| Crystal | Space group | System | lab value | Functional | Result |
|---|---|---|---|---|---|
| KIr2O6 | Fd-3m | - | - | PBE | energy of formation -0.92 eV per atom |
| rhombohedral CrO3Rh | R3c | - | - | PBE | density 6.52 g/cm³; energy above competing phases 67 meV/atom; cohesive energy 5.16 eV/atom |
| rock-salt thallium bromide | Fm-3m | - | TlBr (B2, Pm-3m): density = 7.557 g/cm³; TlBr (Pm-3m): cohesive energy = 2.4 eV per atom | PBE | density 6.07 g/cm³; cohesive energy 2.57 eV/atom |
| orthorhombic As3Mn3Ni2Pd | Amm2 | - | - | r2SCAN | volume 14.5 Å³ per atom |
| cubic LaMg | Fd-3m | - | - | r2SCAN | largest atomic moment 0.51 μB; magnetisation 0.19 T; size of the spin polarisation at Fermi level 83 %; lead of parallel spins over the best other order 50 meV per magnetic atom |
| monoclinic Al2MnO6Si | C2 | - | - | r2SCAN+U | energy of formation -3.00 eV per atom |
| R-phase nitinol | P-3 | - | TiNi (phase not stated): formation enthalpy = -15.9 kcal/mol (298 K) | r2SCAN | energy of formation -0.37 eV per atom |
| Fe2O(PO4) | C2/c | transition: Néel | Fe2O(PO4) (α, Pnma): Néel temperature = 218 K (magnetic measurements) | PBE+U linear response, Monte Carlo | Néel temperature by linear response 306 K |
| monoclinic I6LuRb3 | C2 | - | - | HSE06 | computed least direct gap 4.89 eV |
| tetragonal Cl6H8MnN2 | I4/m | - | - | r2SCAN+rVV10 | energy of formation -0.89 eV per atom |
| N2S3Cl2 | P21 | - | - | r2SCAN+D4 | density 2.17 g/cm³; energy above competing phases 340 meV/atom |
| orthorhombic BCoCr | Pnma | - | - | r2SCAN | shear modulus 155 GPa; Young's modulus 377 GPa |